| Crystal | Symmetry | Theory | Result |
|---|---|---|---|
| Ba2GaSn3 | Pmm2 | DFT-r2SCAN | Im ε_inter at ħω = 3 eV 11; Im ε_inter at ħω = 5 eV 6.1 |
| Sc2Ni2Zn | P4/mbm | DFT-r2SCAN | Im ε_inter at ħω = 3 eV 13; Im ε_inter at ħω = 5 eV 6.8 |
| HfSbSe4 | C2/m | r2SCAN+rVV10 | Im ε_inter at ħω = 0.5 eV 0.65; Im ε_inter at ħω = 0.75 eV 1.4; Im ε_inter at ħω = 1 eV 3.0; Im ε_inter at ħω = 1.25 eV 3.5; Im ε_inter at ħω = 1.5 eV 3.9; Im ε_inter at ħω = 2 eV 7.6 |
| Y2Sc | I4/mmm | DFT-r2SCAN | Im ε_inter at ħω = 0.5 eV 34; Im ε_inter at ħω = 0.75 eV 25; Im ε_inter at ħω = 1 eV 25; Im ε_inter at ħω = 1.25 eV 26; Im ε_inter at ħω = 1.5 eV 19; Im ε_inter at ħω = 2 eV 14 |
| BaSrIr2Si2 | P4mm | r2SCAN+rVV10 | Im ε_inter at ħω = 0.5 eV 24; Im ε_inter at ħω = 0.75 eV 15; Im ε_inter at ħω = 1 eV 16; Im ε_inter at ħω = 1.25 eV 14; Im ε_inter at ħω = 1.5 eV 15; Im ε_inter at ħω = 2 eV 9.8 |
| Ca3Sn5 | Cmcm | DFT-r2SCAN | Im ε_inter at ħω = 3 eV 12; Im ε_inter at ħω = 5 eV 6.1 |
| Sr2Au3Al6 | P-62m | DFT-r2SCAN | Im ε_inter at ħω = 3 eV 12; Im ε_inter at ħω = 5 eV 4.4 |
| Y3GeSe2 | Immm | DFT-r2SCAN | Im ε_inter at ħω = 3 eV 7.7; Im ε_inter at ħω = 5 eV 7.2 |
| Sc2Mg5Al | Amm2 | DFT-r2SCAN | Im ε_inter at ħω = 3 eV 12; Im ε_inter at ħω = 5 eV 5.7 |
| RhZnIn | Cmcm | DFT-r2SCAN | Im ε_inter at ħω = 3 eV 12; Im ε_inter at ħω = 5 eV 10 |
| ScTaRu2 | P4/mmm | DFT-r2SCAN | Im ε_inter at ħω = 0.5 eV 28; Im ε_inter at ħω = 0.75 eV 31; Im ε_inter at ħω = 1 eV 24; Im ε_inter at ħω = 1.25 eV 22; Im ε_inter at ħω = 1.5 eV 21; Im ε_inter at ħω = 2 eV 25 |
| Mg3Ag2Zn2Ga4 | P-3m1 | DFT-r2SCAN | Im ε_inter at ħω = 0.5 eV 99; Im ε_inter at ħω = 0.75 eV 58; Im ε_inter at ħω = 1 eV 34; Im ε_inter at ħω = 1.25 eV 29; Im ε_inter at ħω = 1.5 eV 25; Im ε_inter at ħω = 2 eV 27 |